| Formula | System | Theory | Remark | Result |
|---|---|---|---|---|
| clean TiN (100) facet | reaction [C2H3O2]* + Mo(NtBu)2(NMe2)2 → NMe2* + [C2H3O2]Mo(NtBu)2(NMe2)* (Mo(NtBu)2(NMe2)2 = bis(tert-butylimido)bis(dimethylamido)molybdenum) at a full inhibitor layer of acetic acid (bound by AcOH → C2H3O2* + ½ H2; 5.6 per nm²), A = 1.78 nm², P = 10 Pa | transition-state theory on rev-vdW-DF2//r2SCAN+rVV10 | not checked against measurements; from a constrained structure, not a true saddle; its electronic state is in doubt; with estimated vibrations | Arrhenius activation energy of the reaction from the adsorbed state (250 °C) 4.13 eV; log10 of the rate constant of the reaction from the adsorbed state in s⁻¹ (250 °C) -31.2 |
| clean (110) facet of W | reaction HfCp(NMe2)3 → C11H22HfN3* + H* (by C-H scission; HfCp(NMe2)3 = (cyclopentadienyl)tris(dimethylamido)hafnium) at a full inhibitor layer of 1,2,4-triazole (bound by triazole → C2H3N3*; 2.7 per nm²), A = 1.48 nm², P = 10 Pa | transition-state theory on rev-vdW-DF2//r2SCAN+rVV10 | not checked against measurements; with estimated vibrations | Arrhenius activation energy of the reaction from the adsorbed state (250 °C) 0.68 eV; log10 of the rate constant of the reaction from the adsorbed state in s⁻¹ (250 °C) 1.6; log10 of the reaction probability per collision (250 °C) -8.2 |
| amorphous SiO2 with 4.1×10¹⁴ OH/cm² | reaction O-H* + Si(nPr)(OMe)3 → O-Si(nPr)(OMe)2* + MeOH (Si(nPr)(OMe)3 = trimethoxy(propyl)silane), A = 1.45 nm², P = 10 Pa | transition-state theory on ωB97M-V//r2SCAN+rVV10 | r2SCAN+rVV10 missed its lab check on sticking probabilities; one patch of a glass that a learned potential made; the slab has a lower form | Arrhenius activation energy of the reaction from the adsorbed state (250 °C) 1.39 eV; log10 of the rate constant of the reaction from the adsorbed state in s⁻¹ (250 °C) -1.5; log10 of the reverse rate constant in s⁻¹ (250 °C) -0.2; log10 of the reaction probability per collision (250 °C) -8.9 |
| amorphous Si3N4, surface groups: 4.3 NH2/nm² + 4.3 NH/nm² | reaction N-H* + HfCl4 → N-HfCl3* + HCl at a full inhibitor layer of methanesulfonic acid (bound by MeSO3H + NH2* → CH3SO3* + NH3; 3.4 per nm²), less one molecule per cell,, A = 1.16 nm², P = 10 Pa | transition-state theory on HSE06-D3(BJ)//r2SCAN+rVV10 | not checked against measurements; an unconfirmed saddle; its edge-sharing tetrahedra may be unusually reactive; one patch of a glass that a learned potential made; the slab has a lower form; with estimated vibrations | Arrhenius activation energy of the reaction from the adsorbed state (250 °C) 1.23 eV; log10 of the rate constant of the reaction from the adsorbed state in s⁻¹ (250 °C) 1.2; log10 of the reverse rate constant in s⁻¹ (250 °C) 7.5; log10 of the reaction probability per collision (250 °C) -3.6 |
| amorphous Al2O3 with 7.2×10¹⁴ OH/cm² | reaction O-H* + HfCp(OMe)3 → O-Hf(C5H5)(OMe)2* + MeOH (HfCp(OMe)3 = (cyclopentadienyl)trimethoxohafnium), A = 1.11 nm², P = 10 Pa | transition-state theory on r2SCAN+rVV10 | this method missed its lab check on sticking probabilities; a lower path may exist; one patch of a glass that a learned potential made; the slab has a lower form | Arrhenius activation energy of the reaction from the adsorbed state (250 °C) 0.16 eV; log10 of the prefactor of the reaction from the adsorbed state in s⁻¹ (250 °C) 11.7; log10 of the rate constant of the reaction from the adsorbed state in s⁻¹ (250 °C) 10.1; log10 of the reverse rate constant in s⁻¹ (250 °C) 11.7; log10 of the reaction probability per collision (250 °C) 0.0 |
| clean (0001) facet of Ru | reaction HfI4 → HfI3* + I* at a full inhibitor layer of ethanol (bound by EtOH → C2H5O* + ½ H2; 5.7 per nm²), A = 1.57 nm², P = 10 Pa | transition-state theory on rev-vdW-DF2//r2SCAN+rVV10 | not checked against measurements; from a constrained structure, not a true saddle; includes a rearrangement of the surface; other bonds change too; the inhibitors move aside, over an unknown barrier; the top may be a constrained point on the way into the layer; with estimated vibrations | Arrhenius activation energy of the reaction from the adsorbed state (250 °C) 1.27 eV; log10 of the rate constant of the reaction from the adsorbed state in s⁻¹ (250 °C) 1.1; log10 of the reaction probability per collision (250 °C) -13.0 |
| clean (111) facet of Cu | reaction Ru(EtCp)2 → C14H17Ru* + H* (by C-H scission; Ru(EtCp)2 = bis(ethylcyclopentadienyl)ruthenium) at a full inhibitor layer of HCOOH (bound by HCOOH → CHO2* + ½ H2; 6.7 per nm²), A = 1.48 nm², P = 10 Pa | transition-state theory on optB88-vdW//r2SCAN+rVV10 | not checked against measurements; an unconfirmed saddle; the inhibitors move aside, over an unknown barrier; with estimated vibrations | Arrhenius activation energy of the reaction from the adsorbed state (250 °C) 2.61 eV; log10 of the rate constant of the reaction from the adsorbed state in s⁻¹ (250 °C) -11.3; log10 of the reverse rate constant in s⁻¹ (250 °C) 5.3; log10 of the reaction probability per collision (250 °C) -19.6 |
| a-WO3 surface (4.1 OH nm⁻²) representing the native oxide of tungsten | reaction OH* + BuSH → SBu* + H2O (BuSH = butanethiol), A = 1.46 nm², P = 10 Pa | transition-state theory on rev-vdW-DF2//r2SCAN+rVV10 | this method missed its lab check on sticking probabilities; an upper limit; from a constrained structure, not a true saddle; one patch of a glass that a learned potential made; with estimated vibrations | Arrhenius activation energy of the reaction from the adsorbed state (250 °C) 1.32 eV; log10 of the rate constant of the reaction from the adsorbed state in s⁻¹ (250 °C) 0.2; log10 of the reaction probability per collision (250 °C) -10.3 |
| amorphous HfO2 with 6.7×10¹⁴ OH/cm² | reaction O-H* + Hf(NMe2)4 → O-Hf(NMe2)3* + HNMe2 (Hf(NMe2)4 = tetrakis(dimethylamido)hafnium) at a full inhibitor layer of pivalic acid (bound by tBuCOOH + OH* → C5H9O2* + H2O; 3.3 per nm²), less one molecule per cell,, A = 1.19 nm², P = 10 Pa | transition-state theory on rev-vdW-DF2//r2SCAN+rVV10 | not checked against measurements; one patch of a glass that a learned potential made; with estimated vibrations | Arrhenius activation energy of the reaction from the adsorbed state (250 °C) 1.01 eV; log10 of the rate constant of the reaction from the adsorbed state in s⁻¹ (250 °C) -1.9; log10 of the reverse rate constant in s⁻¹ (250 °C) 10.3; log10 of the reaction probability per collision (250 °C) -14.1 |